Calculated properties

When Pt₈CuAg₃Ga₄ (Immm) is calculated with SG4 (remark: doubtful: it includes the strain energy of another functional's geometry), the formation energy referenced to the I4/mmm phases of Pt₂CuGa and Pt₂AgGa is -0.872 meV per atom. We ran SG4 on Pt₄CuAgGa₂ (Cmmm) (remark: doubtful: it includes the strain energy of another functional's geometry) and found that its formation energy referenced to the I4/mmm phases of Pt₂CuGa and Pt₂AgGa is 10.85 meV per atom.